Computed values

## F-modified α-Al2O3(0001) (O → 2 F, 10.2 nm⁻², from the bare surface), recoil ejection of AlF from the surface, AlF (bridging ligands included) given a 19.17 eV kick normal to and out of the surface, 1 Al-O, 3 Al-F and 1 F-Al bonds to the surface, Al lying 2.74 Å below the top atom, 1.37 nm² lateral cell, 0 K, one MD run, desorbing fragment = kicked atoms with retained ligands, minus any that broke loose
r²SCAN molecular dynamics results
highest inward force on the departing fragment: 7.04 eV/Å
height of the departing fragment above its starting position at the greatest restoring force: 2.50 angstrom

## MgO(100) with each replaced O exchanged for 2 F, 8.5 per nm², starting from the bare surface, recoil ejection of MgF4 from the surface, kick along the outward normal to the group MgF4 as a whole with ligands that it shared with its neighbours, which has 1 Mg-O and 6 F-Mg bonds to the surface and whose Mg is outermost, 1.41 nm² cell at 0 K, one trajectory after a recoil of 11.25 eV, the departing fragment being the kicked atoms with any ligands that hung on them, less any that have broken away
r²SCAN molecular dynamics results
highest inward force on the departing fragment: 6.16 eV/Å
height of the departing fragment above its starting position at the greatest restoring force: 0.57 angstrom

## Si0.5Ge0.5(100) with OH bound to the Si and H bound to the Ge of every dimer, alternately on either side of the row, recoil ejection of GeH from the surface, kick along the outward normal to the group GeH as a whole, which has 1 Ge-Ge and 2 Ge-Si bonds to the surface and whose Ge lies 2.12 Å below the highest atom, 1.22 nm² cell at 0 K, one trajectory after a recoil of 8.166 eV, the departing fragment being the kicked atoms with any ligands that hung on them, less any that have broken away
r²SCAN molecular dynamics results
highest inward force on the departing fragment: 4.20 eV/Å
height of the departing fragment above its starting position at the greatest restoring force: 1.13 angstrom

## α-quartz SiO2(0001) bearing 9.7 geminal silanols/nm² in which 0.7 OH/nm² were exchanged for Cl, recoil ejection of SiCl(OH) from the surface, SiCl(OH) launched outward along the surface normal with 21.83 eV, all its atoms at one velocity, 2 Si-O surface bonds, Si 1.60 Å below the highest atom, 1.44 nm² cell at 0 K, single run, the outgoing fragment being the kicked atoms with any ligands still hanging on, minus any that broke away
r²SCAN molecular dynamics results
highest inward force on the departing fragment: 9.30 eV/Å
height of the departing fragment above its starting position at the greatest restoring force: 1.02 angstrom

## m-HfO2(-111) surface, modified from bare by replacing O with 2 Br (0.8 nm⁻²), recoil ejection of HfBr from the surface, outward-normal kick to the whole HfBr group incl. shared ligands, 6 Hf-O and 1 Br-Hf bonds to the surface, Hf 2.67 Å below the highest atom, 1.31 nm² cell, 0 K, one trajectory, 20.61 eV recoil, departing fragment = kicked atoms plus ligands that stayed on them, minus any that broke away
r²SCAN molecular dynamics results
highest inward force on the departing fragment: 6.20 eV/Å
height of the departing fragment above its starting position at the greatest restoring force: 0.65 angstrom